{"compound": "freestanding (001)-oriented rutile TiO₂ (P42/mnm) film 10 cation layers thick", "system": "2×2 periodicity, 4 × (oxygen exchanged for NH) on each of the two faces per 84 Å² cell", "method": "LDA on r2SCAN+rVV10 geometries", "remark": "not checked against measurements; these methods wrongly put other TiO2 phases below rutile", "energy relative to the bulk rutile (P42/mnm) phase and free NH3 and H2O at 0 K [meV per cation]": 608.1}